DFT results

Task: estimate the r2SCAN result for YO [R-3m].
Answer: λ⟨ω²⟩ (r2SCAN, with any SOC correction) 92 meV², logarithmic moment ω_log of the Eliashberg spectral function at the r2SCAN level, after any spin-orbit correction 16.2 meV and B_c(0 K) 0 mT

Task: estimate the r2SCAN result for Y₃Se₄ [#65].
Answer: λ⟨ω²⟩ (r2SCAN, with any SOC correction) 78 meV² and logarithmic average phonon frequency ω_log 16.1 meV

Task: estimate the r2SCAN result for Zr₂Ni₆Cu [#12].
Answer: λ⟨ω²⟩ (r2SCAN, with any SOC correction) 102 meV² and logarithmic average phonon frequency ω_log 18.8 meV

Task: estimate the r2SCAN result for CaTiAs2 [R-3m].
Answer: λ⟨ω²⟩ (r2SCAN, with any SOC correction) 106 meV² and logarithmic average phonon frequency ω_log 19.3 meV

Task: estimate the r2SCAN result for B2 ZrRu.
Answer: λ⟨ω²⟩ (r2SCAN, with any SOC correction) 77 meV² and logarithmic average phonon frequency ω_log 20.8 meV

Q: What does r2SCAN give for Sc₄P₃S [#65]?
A: The λ⟨ω²⟩ (r2SCAN, with any SOC correction) is 184 meV² and the logarithmic moment ω_log of the Eliashberg spectral function at the r2SCAN level, after any spin-orbit correction is 29.2 meV.

Task: estimate the Eliashberg theory (on r2SCAN's linear response, with PBEsol's spin-orbit correction) result for La₂NiGaSn₅ [#38].
Answer: λ⟨ω²⟩ (r2SCAN, with any SOC correction) 70 meV² and logarithmic moment ω_log of the Eliashberg spectral function at the r2SCAN level, after any spin-orbit correction 10.4 meV

Q: What does r2SCAN give for Ho5ZnSe4 [I4/m]?
A: The λ⟨ω²⟩ (r2SCAN, with any SOC correction) is 66 meV² and the logarithmic moment ω_log of the Eliashberg spectral function at the r2SCAN level, after any spin-orbit correction is 12.7 meV.

Task: estimate the r2SCAN result for Sc2AlSi2 [P4/mbm].
Answer: λ⟨ω²⟩ (r2SCAN, with any SOC correction) 282 meV² and logarithmic moment ω_log of the Eliashberg spectral function at the r2SCAN level, after any spin-orbit correction 27.9 meV

Task: estimate the r2SCAN result for ErNi₆Si₄ [#187].
Answer: λ⟨ω²⟩ (r2SCAN, with any SOC correction) 245 meV² and logarithmic moment ω_log of the Eliashberg spectral function at the r2SCAN level, after any spin-orbit correction 22.4 meV

Q: What does r2SCAN give for NiAs-type TiAs [P63/mmc]?
A: The λ⟨ω²⟩ (r2SCAN, with any SOC correction) is 200 meV² and the logarithmic moment ω_log of the Eliashberg spectral function at the r2SCAN level, after any spin-orbit correction is 21.5 meV.

Task: estimate the r2SCAN result for MoGa12 [Im-3m].
Answer: λ⟨ω²⟩ (r2SCAN, with any SOC correction) 65 meV² and logarithmic average phonon frequency ω_log 14.7 meV